{"compound": "a-HfF4", "system": "ligand transfer F* + BBr3 → Br* + BFBr2, which hands Br to a top Hf atom (originally bonded to 6 F), surface area of 1.39 nm² per cell", "method": "rev-vdW-DF2//r2SCAN+rVV10", "remark": "not checked against measurements; one site of one small amorphous model", "energy of the most stable bound configuration located relative to reactants at infinite separation [eV]": -0.76, "reaction energy from the most strongly bound state found to the separated products [eV]": 0.32}